pyrite-type MgO₂, Mg-site Ag, 1 in 16; AM05; net spin moment of the cell: 0.999 μB; largest spin moment on one atom: 0.364 μB